{"compound": "low-density amorphous InGaZnO4 (4.75 g/cm³)", "system": "In atom (neighbours O at 2.07, 2.11 and 2.12 Å; nearest metal Ga at 2.96 Å; 1.72 Å from the defect) with the most spin in its sphere at an O vacancy with one H 4.1 Å away (charge 0; as H on metal; the missing O was bonded to 1 In and 2 Ga; the metals nearest to the vacant site are In at 1.7 Å, Ga at 2.3 Å, Zn at 2.3 Å, Zn at 3.8 Å and Ga at 3.8 Å)", "method": "LAK on r2SCAN geometries", "remark": "not checked against measurements; a learned potential made the glass; the isotropic part lacks core polarization; this form is never the stable one in HSE06", "a_iso(¹¹⁵In) [MHz]": 5448, "¹¹⁵In A-tensor principal value (smallest by absolute value) [MHz]": 5345, "principal ¹¹⁵In hyperfine coupling constant of intermediate magnitude [MHz]": 5349, "¹¹⁵In A-tensor principal value (largest by absolute value) [MHz]": 5650}